DFT results

AM05 gives HfGe2SiO8 (P3m1) a directionally averaged hole effective mass (harmonic mean) of 1.893 m₀.
PBE predicts that BaHfS3 (barium hafnium sulfide) (P63/mmc) has a D_calc of 5.334 g/cm^3, an average nearest-neighbor distance of 2.728 Å, an a-axis length of 6.912 Å, a cell length c of 6.200 Å and an average distance from the Hf site to its 6 nearest neighbors of 2.546 Å.
PBEsol predicts that HfTiMo2 (P2/m) (at 3 GPa) has a maximum distance from Hf to its first-shell neighbors of 3.205 Å and a ΔV/V_0 of -1.603 %.
PBE gives SnGe (Pmma) (+0.8% uniaxial strain along [100]) (remark: doubtful) a density of states within about 0.2 eV of the Fermi energy of 0.092 states/eV per atom.
r2SCAN predicts that Hf2N (P42/mnm) (at 8 GPa) has a density of states within about 0.2 eV of the Fermi energy of 0.385 states/eV per atom.
PBE gives HfNb3Si4 (Pmm2) a mean atomic volume of 16.4 Å^3/atom.
r2SCAN gives LiLa4CoO8 (Cmmm) a net magnetic moment μ of 0.00 Bohr magnetons per atom.
PBE gives Ba2OCl2 (Cmmm) (lattice parameters set to Ba2OBr2 values) (remark: without LO-TO splitting) a highest phonon wavenumber at q = 0 (without LO–TO splitting) of 340 cm⁻¹.
PBEsol predicts that CoMn (R-3m) (+1.2% shear strain between [11-20] and [0001]) has an average nearest-neighbor distance of 2.413 Å, a shortest Co–X distance (X in the first shell) of 2.413 Å and a maximum distance from Co to its first-shell neighbors of 2.444 Å.
PBE gives Hg2BiI (R3m) a mean atomic volume of 42.7 Å^3/atom.
HSE06 gives ScIn2GaN4 (Cm) (at 2.5 GPa) a calculated E_g of 2.17 eV.
PBEsol gives HfMoN (I-4m2) a formation energy per atom of -0.91 eV/atom.
LDA gives V2GaO4 (Fd-3m) a mean atomic volume of 9.7 Å^3/atom.
PET-MAD-S 1.6 (machine-learned potential) predicts that IrCS4 (P21/c) (ε = +1.5% along [100], all other strain components zero) has a strain energy of 1.716 meV per atom and a tension-positive uniaxial stress of 1.994 GPa.
PBEsol+D3(BJ) gives a sheet of In3Al2GaSe6 (+2.25% biaxial strain in its plane) (remark: doubtful) an E_vac − E_VBM of 5.89 eV.
PBE predicts that W5Mo (Cmmm) has a density of states within about 0.2 eV of the Fermi energy of 0.501 states/eV per atom.